Computed values

* RbO in Cmce: DFT (r2SCAN) cell volume per atom 22 A^3/atom
* ordered LiTa<sub>0.5</sub>Nb<sub>0.5</sub>O<sub>2</sub> in P-3m1, superlattice, 2/2 stacking: PET-OMat-S+D3(BJ) (machine-learned potential) cell volume per atom 9 A^3/atom
* TiIn<sub>2</sub>CaO<sub>6</sub> in R3: hybrid DFT (HSE06) computed direct band gap 4.373 eV
* Mo<sub>2</sub>ZrSiC<sub>4</sub> in P3m1: TPSS (remark: doubtful: it includes the strain energy of another functional's geometry) formation energy 0.1 eV/atom
* CuPt<sub>2</sub>Mo in P4/mmm: WC cell volume per atom 14 A^3/atom
* ordered Cs<sub>0.5</sub>Rb<sub>1.5</sub>Te<sub>0.5</sub>Se<sub>0.5</sub> in I2<sub>1</sub>2<sub>1</sub>2<sub>1</sub>: DFT (PBEsol) electron effective mass 0.31 m_e
* Ti3Ag5 in Amm2: optB88-vdW cell volume per atom 17 A^3/atom
* Ti3NbCN3 in P4/mmm: hybrid DFT (HSE06) cell volume per atom 10 A^3/atom
* PtHfSSe<sub>3</sub> in P3m1: r2SCAN+D3(BJ) computed electronic band gap 0.5 eV
* Ag<sub>2</sub>Sr<sub>2</sub>AsPO<sub>8</sub> in Amm2: hybrid DFT (HSE06) frequency of the highest optical mode at Γ in the computed cell 1039 cm⁻¹, formation energy referenced to the Cmcm phases of SrAgAsO<sub>4</sub> and SrAgPO<sub>4</sub> 3.743 meV per atom
* Ac<sub>2</sub>PH<sub>2</sub>Br in P-3m1: r2SCAN+D3(BJ)-ATM direction-averaged optical dielectric constant 6.499, orientationally averaged refractive index in the long-wavelength limit 2.549
* ordered In<sub>1.5</sub>Ga<sub>1.5</sub>AsBi<sub>2</sub> in Pmm2: PET-OMAD-S (machine-learned potential) formation energy 0.0 eV/atom